DFT results

| compound | space group | case | method | remark | result |
|---|---|---|---|---|---|
| zero-bias (short-circuit) capacitor with Ru(0001) contacts on both faces of a P42/nmc ZrO2(100) layer | - | 8 cation planes thick, clamped to the polar phase's lattice, pseudocubic indices, fourfold axis in the plane along the polar phase's long axis, hcp Ru strained to fit the film, abrupt single-domain model | PBEsol on r²SCAN+rVV10 geometries | not checked against measurements; the electrode is strained by up to 5.5%; the film's middle turned polar | energy relative to the same capacitor with a polar film 34 meV per formula unit |
| diffusion of the interstitial H in bulk Al3Sc | - | - | rev-vdW-DF2 | the same calculation in r2SCAN missed its lab check | migration barrier 0.15 eV |
| reaction HI* → H* + I* on Ru(0001) precovered with 1.3 cod per nm² | - | 1.59 nm² cell, cod: 1,5-cyclooctadiene | r²SCAN+rVV10//rev-vdW-DF2 | the same calculation in rev-vdW-DF2 missed its lab check on clean surfaces' barriers; any barrier to entering the layer is left out; the saddle is mainly another motion than the bond's breaking | energy of the transition state relative to the gas-phase reactant -0.65 eV |
| a-InGaZnO (In:Ga:Zn = 2:1:1) | - | O atom (neighbours In at 2.00 Å (which has 5 O), In at 2.05 Å (5 O), In at 2.11 Å (6 O)), quenched structure 5, no defects, broadening of 1 eV, energy axis shifted so the ZnO peak matches experiment | r²SCAN with half a core hole | not checked against measurements; a learned potential made the glass | peak cross-section of the O K-edge absorption (1st of 2 peaks) 0.99 Mb; peak cross-section of the O K-edge absorption (2nd of 2 peaks) 0.98 Mb |
| a-GaZnO (Ga:Zn = 1:2) | - | O vacancy holding two H (charge +2) | r2SCAN meta-GGA | not checked against measurements; a learned potential made the glass; with the core hole its sign may differ; some sites include a lasting rearrangement of the glass | scatter (1σ) of the initial-state O 1s binding-energy shift (among 7 sites, each averaged over the O other than a hydroxyl's within 4 Å of the defect, relative to the same atoms without it) 0.09 eV |
| the fourth transition state in the aqueous cleavage of the Hf-O bond of HfF3-OSi(OH)3 (a cluster model of a silicate of Hf) by H3PO4 | - | 3 further explicit waters, etchant at 1 mol/L, a path on which the metal first binds the new group; at this point: Hf-O breaks | ωB97M-V/SMD//B3LYP-D4 | - | Hf-O Wiberg bond order (bond to the leaving group) 0.11; intrinsic atomic orbital charge on the central Hf 1.88 e; intrinsic atomic orbital charge on the leaving O -0.87 e |
| gas-phase reaction Hf(CH3O)I3 + CH3OH → Hf(CH3O)2I2 + HI | - | - | ωB97X-D3(BJ) | - | Hf-I distance (reacting bond in the first reactant) 2.67 Å; Hf-I Mayer bond order (reacting bond in the first reactant) 1.15; Hirshfeld charge on the Hf in the first reactant 0.52 e; H-O distance (reacting bond in the second reactant) 0.96 Å; H-O Mayer bond order (reacting bond in the second reactant) 0.98 |
| MgO | Fm-3m | Ga on Mg's site next to a vacancy of Mg, charge +2, spin 3/2, about C2v symmetry, nucleus: O with 5 Mg at 2.13 to 2.23 Å, with the most spin, mean of 2 alike | r²SCAN on HSE06 geometries | - | quadrupole coupling eQVzz/h of ¹⁷O -11.2 MHz; net spin on the atom (in its Voronoi cell) 0.629 electrons |
| an N vacancy with added H near the interface of Si3N4 on the polar faces of Al0.25Ga0.75N | - | 1.2 Å into the amorphous Si3N4 from interface 1, the metal face, (0001), of Al0.25Ga0.75N against Si3N4 | r2SCAN meta-GGA | one site in one model; the passivant doesn't stay bonded at the defect; its depth differs with its charge; not checked against measurements | passivation reaction energy (negative if exothermic) exchanging atoms with H2 molecules (Fermi level at mid-gap of Al0.25Ga0.75N) -0.22 eV |
| titanium | P6_3/mmc | (1 1 -2 11) facet, stepped surface with (0001) terraces, unreconstructed | r²SCAN+rVV10 on rescaled PBEsol geometries | not checked against measurements; run without spin, though a magnetic state lies lower | surface energy 2.48 J/m2 |
| aqueous-phase H2O2 oxidation of the Ge-H bond in the Ge(GeH3)2(OH)-H cluster model of Ge | - | 3 extra explicit H2O, [etchant] = 1 M, multistep oxidation, not the lowest path found | ωB97M-V/C-PCM//B3LYP-D4 | this method missed its lab check; ωB97M-V's barriers for Ge and SiGe are far above those from measured etch rates | Gibbs energy barrier at 25 °C (largest rise from the reactants or any minimum reached first) 163.3 kJ/mol |
| tetragonal (P42/nmc) HfO2 with Ca on 6.25% of the cation sites and W on 6.25% of the cation sites | - | stress-free, one quasi-random Hf28Ca2W2O64 cell | r2SCAN meta-GGA | not checked against measurements; the tetragonal cell is distorted, and is tetragonal only on average | mean optical permittivity 4.70 |